Computed values

r2SCAN+SOC run on GaRh6Sc5(001) surface in Immm, 13.3 Å film finished: density of electronic states g(E) within roughly 0.2 eV on either side of the Fermi level = 0.567 states/eV per atom
HSEsol run on CuAgCo(001) surface in C2/m, 13.5 Å film finished: density of electronic states g(E) within roughly 0.2 eV on either side of the Fermi level = 0.275 states/eV per atom, degree of spin polarisation around E_F = -16.30 %
r2SCAN+rVV10 run on AlWO4 in Cmmm finished: density of electronic states g(E) within roughly 0.2 eV on either side of the Fermi level = 0.156 states/eV per atom
HSEsol run on In3Au3Sb(0001) surface in R-3, 11.2 Å film (remark: doubtful) finished: density of electronic states g(E) within roughly 0.2 eV on either side of the Fermi level = 0.329 states/eV per atom
HISS run on InPd7, (100) slab, about 8 Å thick, with Al for the outermost In finished: density of electronic states g(E) within roughly 0.2 eV on either side of the Fermi level = 0.630 states/eV per atom
PBEsol+D3(BJ) run on SnHgCa, (10-10) slab, about 8 Å thick, with Au for the outermost Hg finished: density of electronic states g(E) within roughly 0.2 eV on either side of the Fermi level = 0.501 states/eV per atom
r2SCAN+SOC run on Zn4Ca5Ge(110) surface in P4/mmm, 5.1 Å film finished: density of electronic states g(E) within roughly 0.2 eV on either side of the Fermi level = 0.539 states/eV per atom
HISS run on Zr6AlAs2 in P-62m, (10-10) surface, 12.7 Å film finished: density of electronic states g(E) within roughly 0.2 eV on either side of the Fermi level = 0.566 states/eV per atom
PBEsol run on ordered Ta0.2Nb0.8Mo(110) surface in P4/mmm, 9.0 Å film (remark: doubtful) finished: density of electronic states g(E) within roughly 0.2 eV on either side of the Fermi level = 0.900 states/eV per atom
r²SCAN run on AuPd8Fe2(110) surface in C2/m, 11.2 Å film finished: density of electronic states g(E) within roughly 0.2 eV on either side of the Fermi level = 0.572 states/eV per atom, degree of spin polarisation around E_F = -53.27 %, largest local magnetic moment (spin contribution) = 3.608 Bohr magnetons
r2SCAN+rVV10 run on CaSc4Ni5 in P4/mmm, (101) surface, 12.4 Å film finished: density of electronic states g(E) within roughly 0.2 eV on either side of the Fermi level = 0.708 states/eV per atom
HSE12 run on In2Pt4YCa(11-20) surface in P-6m2, 11.3 Å film (remark: doubtful) finished: density of electronic states g(E) within roughly 0.2 eV on either side of the Fermi level = 0.295 states/eV per atom
LDA run on Sn3AuSb(001) surface in P2_1/c, 17.8 Å film (remark: doubtful) finished: density of electronic states g(E) within roughly 0.2 eV on either side of the Fermi level = 0.462 states/eV per atom
PBEsol run on Ta2Mo5 in I4/mmm, (101) surface, 9.4 Å film finished: density of electronic states g(E) within roughly 0.2 eV on either side of the Fermi level = 1.028 states/eV per atom
HSE06 run on AgNiLaSi2(100) surface in P4/nmm, 8.3 Å film finished: density of electronic states g(E) within roughly 0.2 eV on either side of the Fermi level = 0.463 states/eV per atom
HISS run on GaNiSc2, (110) slab, about 9 Å thick (on the ordered crystal's own axes), with Pd for the outermost Ni finished: density of electronic states g(E) within roughly 0.2 eV on either side of the Fermi level = 0.506 states/eV per atom